DFT results

compound & system & method & remark & initial-state In 1s core-level binding energy shift relative to the In average in the defect-free film [eV] & initial-state In 1s core-level binding energy shift relative to the same atom in the defect-free structure [eV] \\
\hline
a-InGaZnO4 at a low density of 4.75 g/cm³ & In atom (bonded to 4 O; to 5 O without the defect; 3.42 Å from the defect) at an O vacancy holding one H (charge +1; as H on metal; the missing O was bonded to 2 In and 1 Ga; nearest metals Ga at 1.7 Å, In at 2.1 Å, Zn at 3.3 Å, In at 3.4 Å and In at 3.6 Å) & r2SCAN & not checked against measurements; a learned potential made the glass; includes a lasting rearrangement of the glass; without the cell's charged background, about 0.2 eV higher per unit of positive charge; with the core hole its sign may differ & 0.45 & 0.19 \\